* initially bare (10-10)-oriented GaN after a surface uptake of 2.0 × 10¹⁴ HBr/cm², A = 0.99 nm² per surface cell: r2SCAN+rVV10 (remark: from a provisional projection) mean ICOHP of the intact N–Ga back bonds before modification, for surface N bonded to 1 H of the added atoms -7.05 eV, back-bond strength as mean ICOHP after modification, intact N–Ga bonds of surface N bonded to 1 added H -5.63 eV